Calculated properties

Compound	System	Theory	Direction-averaged clamped-strain static permittivity	Smallest principal value of ε_r^S (static)	Middle eigenvalue of the static dielectric tensor at fixed strain	Largest principal low-frequency dielectric constant, clamped (fixed strain)
vacancy-compensated Y-doped Hf0.5Zr0.5O2 (monoclinic, P21/c) with 12.5% Y on cation sites and 3.12% vacancies on O sites	stress-free, Hf14Zr14Y4O62 SQS supercell, one configuration	r2SCAN meta-GGA	18.5	16.0	19.0	20.6